La3O2S (space group P-3m1) by HSE06 -> formation energy -2.6 eV per atom
zinc gallium aluminum selenide Zn3GaAlSe6 (space group R3m) by MACE-MPA-0 (machine-learned potential) -> min. optical phonon freq. at Γ (imag. as negative) 15.74 1/cm
Fr6O2IBr (space group P-6m2) by PBEsol -> volume per atom 40 Å³/atom
HfW (space group P4/nmm) by SG4 -> min. optical phonon freq. at Γ (imag. as negative) 95.57 1/cm